Computed values

DFT-r2SCAN predicts that an O vacancy near the interface of amorphous ZrO2 on amorphous SiO2 (5.6 Å into the amorphous SiO2 from interface 2, at a site bonded to 2 Si) (remark: one site in one model; shallow levels aren't counted; includes a wider rearrangement of the stack) has a stable charge with the Fermi level at the VBM of amorphous ZrO2 of 2 e and a stable charge with the Fermi level at the CBM of amorphous ZrO2 of 0.00 e.

rev-vdW-DF2 gives dissociation of adsorbed SiH2I2 into SiH2I* and I* on the Ru/Si-terminated (110) surface of CsCl-type RuSi at a Cl precoverage of 7.2 nm⁻² (0.97 nm² cell) (remark: this method missed its lab check on clean surfaces' barriers; the surface itself rearranges; only an estimate, as no saddle converged; it binds differently on the clean surface; the clean surface's value is doubtful) an energy of the transition state less that on the clean surface, both relative to the gas of 1.29 eV.